First-principles data

According to r2SCAN+rVV10, HfO2 (monoclinic, P21/c) (clamped to the polar phase's (001) plane at -1% biaxial strain, in its own lowest orientation) has an effective coordination number of hafnium of 6.7, an average bond length of Hf of 2.117 Å, an effective coordination number of oxygen of 3.4 and an average bond length of O of 2.117 Å.
According to r2SCAN+rVV10, P42/nmc-phase Hf0.5Zr0.5O2 (tetragonal) (clamped to the polar phase's (001) plane at +1% biaxial strain, in its own lowest orientation, one quasi-random Hf16Zr16O64 cell) has an effective coordination number of hafnium of 6.1, an average bond length of Hf of 2.130 Å, an effective coordination number of zirconium of 6.2, an average bond length of Zr of 2.144 Å, an effective coordination number of oxygen of 3.1 and an average bond length of O of 2.137 Å.